Simulation summary

[LAK on r2SCAN geometries] amorphous phase of In-Ga-Zn-O with 2:1:2 cation stoichiometry, Zn atom (bonded to 4 O; 3.71 Å from the defect) at an O vacancy (charge +2; the missing O was bonded to 2 In, 1 Ga and 1 Zn; nearest metals Ga at 2.1 Å, Zn at 2.4 Å, In at 2.4 Å, In at 2.7 Å and Ga at 3.0 Å) (remark: such values missed their lab check; a learned potential made the glass; includes a lasting rearrangement of the glass): QCC C_Q for Zn-67 = 31.6 MHz
[LAK on r2SCAN geometries] a-InZnO (In:Zn = 1:5), Zn atom (bonded to 4 O at 1.92 to 2.10 Å), defect-free, quenched sample 4 (remark: such values missed their lab check; a learned potential made the glass; the sign means little, as η is near 1): QCC C_Q for Zn-67 = 21.2 MHz
[r²SCAN] a-InZnO (In:Zn = 2:1), Zn atom (bonded to 5 O; to 4 O without the defect; 2.84 Å from the defect) at interstitial H (charge -1; as a hydroxyl; nearest metals Zn at 2.4 Å, In at 2.5 Å, Zn at 2.8 Å, Zn at 2.8 Å and Zn at 2.9 Å) (remark: such values missed their lab check; a learned potential made the glass; it may ionize in a larger cell; metals trap two of the electrons, and in HSE06 such forms are almost never as stable as charge +1; includes a lasting rearrangement of the glass): QCC C_Q for Zn-67 = -9.6 MHz, electric field gradient asymmetry parameter = 0.66
[HSE06 on r2SCAN geometries] amorphous phase of In-Ga-Zn-O with 5:1:3 cation stoichiometry, Zn atom (bonded to 4 O; 2.53 Å from the defect) at an O vacancy holding two H (charge +2; as one H on metal and a hydroxyl; the missing O was bonded to 2 In, 1 Ga and 1 Zn; nearest metals In at 2.2 Å, Zn at 2.2 Å, In at 2.3 Å, Ga at 2.3 Å and In at 3.4 Å) (remark: such values missed their lab check; a learned potential made the glass): QCC C_Q for Zn-67 = 25.5 MHz
[r²SCAN] amorphous In-Ga-Zn oxide (In:Ga:Zn = 5:1:6), Zn atom (bonded to 5 O; to 4 O without the defect; 2.05 Å from the defect) at an O vacancy holding one H (charge +1; as H on metal; the missing O was bonded to 2 In and 2 Zn; nearest metals Zn at 2.0 Å, In at 2.1 Å, In at 2.1 Å, Ga at 3.7 Å and Ga at 3.7 Å) (remark: such values missed their lab check; a learned potential made the glass; includes a lasting rearrangement of the glass): QCC C_Q for Zn-67 = -26.7 MHz, electric field gradient asymmetry parameter = 0.80
[LAK on r2SCAN geometries] amorphous In-Ga-Zn oxide (In:Ga:Zn = 1:1:4), Zn atom (bonded to 4 O; 3.72 Å from the defect) at an O vacancy (charge 0; the missing O was bonded to 2 In and 2 Zn; nearest metals In at 1.5 Å, Zn at 1.8 Å, Zn at 2.2 Å, Ga at 3.0 Å and In at 3.1 Å) (remark: such values missed their lab check; a learned potential made the glass; the sign means little, as η is near 1): QCC C_Q for Zn-67 = 17.9 MHz
[HSE06 on r2SCAN geometries] amorphous phase of In-Ga-Zn-O with 2:1:3 cation stoichiometry, Zn atom (bonded to 3 O; to 4 O without the defect; 2.70 Å from the defect) at interstitial H (charge -1; as a hydroxyl; nearest metals Zn at 2.5 Å, Ga at 2.7 Å, Zn at 2.7 Å, In at 2.9 Å and In at 2.9 Å) (remark: such values missed their lab check; a learned potential made the glass; it may ionize in a larger cell; metals trap two of the electrons, and in HSE06 such forms are almost never as stable as charge +1; includes a lasting rearrangement of the glass): QCC C_Q for Zn-67 = -23.0 MHz
[r²SCAN] amorphous phase of In-Ga-Zn-O with 2:1:1 cation stoichiometry, Zn atom (bonded to 4 O; 2.17 Å from the defect) at an O vacancy with one H 2.6 Å away (charge -1; as H on metal; the missing O was bonded to 1 In, 1 Ga and 2 Zn; the metals nearest to the vacant site are Ga at 1.6 Å, In at 1.7 Å, Zn at 2.2 Å, Zn at 2.3 Å and Zn at 3.6 Å) (remark: such values missed their lab check; a learned potential made the glass; metals trap two of the electrons, and in HSE06 such forms are almost never as stable as charge +1; the sign means little, as η is near 1): QCC C_Q for Zn-67 = -29.2 MHz, electric field gradient asymmetry parameter = 0.97
[HSE06 on r2SCAN geometries] amorphous Ga-Zn oxide (Ga:Zn = 1:2), Zn atom (bonded to 4 O; 2.29 Å from the defect) at interstitial H (charge -1; as H on metal; nearest metals Zn at 1.6 Å, Zn at 1.7 Å, Zn at 2.3 Å, Zn at 2.5 Å and Ga at 2.9 Å) (remark: such values missed their lab check; a learned potential made the glass; usually not the lowest form at this charge): QCC C_Q for Zn-67 = 11.1 MHz
[HSE06 on r2SCAN geometries] amorphous phase of In-Ga-Zn-O with 1:3:2 cation stoichiometry, Zn atom (bonded to 4 O; 3.92 Å from the defect) (the lower in coupling of 2 such) at an O vacancy holding one H (charge +1; as H on metal; the missing O was bonded to 1 Ga and 3 Zn; nearest metals Zn at 1.9 Å, Zn at 1.9 Å, Ga at 2.4 Å, Zn at 3.0 Å and Ga at 3.4 Å) (remark: such values missed their lab check; a learned potential made the glass; the sign means little, as η is near 1): QCC C_Q for Zn-67 = -20.5 MHz
[LAK on r2SCAN geometries] amorphous phase of In-Ga-Zn-O with 1:3:6 cation stoichiometry, Zn atom (bonded to 5 O at 1.93 to 2.45 Å), defect-free, quenched sample 8 (remark: such values missed their lab check; a learned potential made the glass): QCC C_Q for Zn-67 = 22.8 MHz
[r²SCAN] a-GaZnO (Ga:Zn = 1:5), Zn atom (neighbours O at 1.96, 1.96 and 2.05 Å; H at 1.68 Å; nearest metal Zn at 2.61 Å; 1.68 Å from the defect) at an O vacancy holding one H (charge -1; as H on metal; the missing O was bonded to 4 Zn; nearest metals Zn at 1.6 Å, Zn at 1.7 Å, Zn at 1.7 Å, Zn at 2.2 Å and Zn at 3.5 Å) (remark: such values missed their lab check; a learned potential made the glass; metals trap two of the electrons, and in HSE06 such forms are almost never as stable as charge +1): QCC C_Q for Zn-67 = -21.2 MHz, electric field gradient asymmetry parameter = 0.78